First-principles data

With rSCAN, we obtain for Ca2SnSe2S (space group Imm2, #44) ((001) biaxial strain, ε = +1.5%) a strain energy per atom of 3.619 meV/atom and a mean in-plane stress (negative in compression) of 1.513 GPa.
With r2SCAN, we obtain for L10 NiFe (space group P4/mmm) (+1.5% uniaxial strain along [100]) a density of states within about 0.2 eV of the Fermi energy of 0.650 states/eV per atom, a spin polarisation in the vicinity of the Fermi level of -55.98 % and a highest spin magnetic moment among all atomic sites of 2.977 μB. In the lab, unstrained Fe0.5Ni0.5 (alloy, Fm-3m) shows an ordered moment of 2.6 μB (for Fe, neutron diffraction and magnetometry).
With LDA, we obtain for ordered SnS1.5Te0.25Se0.25 (space group Pm, #6) a calculated bandgap energy of 0.00 eV.
With MACE-MPA-0 (machine-learned potential), we obtain for Mg2Pb3S5 (space group R-3m, #166) (uniaxial strain ε = -2% along [1-100]) an average volume per atom of 23.1 Å3/atom.
Calculations on GaAl4SbAs4 (space group Imm2) (at 6 GPa) with TASK yield a calculated bandgap energy of 1.50 eV.
Calculations on CoNiZn2 (space group P4/mmm, #123) with HSE06 yield a density of states within about 0.2 eV of the Fermi energy of 0.324 states/eV per atom, a ⟨vF⟩ of 5.733 10⁵ m/s, a VRH shear modulus G of 82.68 GPa, a VRH Young's modulus of 212.1 GPa, a c11 of 295.3 GPa and a c12 of 55.62 GPa.
With HSE12, we obtain for Au6AgPd (space group Cmmm, #65) an average volume per atom of 17.2 Å3/atom.
Calculations on In2Ga2N3As (space group Pmm2, #25) ((010) biaxial strain, ε = +2.4%) with r2SCAN yield an average volume per atom of 16.4 Å3/atom.
With PBEsol, we obtain for AgBeAs (space group P63/mmc, #194) an E_f of 0.12 eV per atom.
Calculations on TiIrRhPt (space group Pmmm, #47) (uniaxial strain ε = -3% along [100]) with SCAN yield a density of states within about 0.2 eV of the Fermi energy of 0.363 states/eV per atom and a ⟨vF⟩ of 6.134 10⁵ m/s.
Calculations on LiO2Cl (space group Cmcm, #63) (external pressure of 3 GPa) with DD-r2SCANH yield a calculated Eg^dir of 7.406 eV.
Calculations on LaRhAs (space group I41md, #109) ((001) biaxial strain, ε = -2.25%) with rVV10 yield a density of states within about 0.2 eV of the Fermi energy of 0.521 states/eV per atom.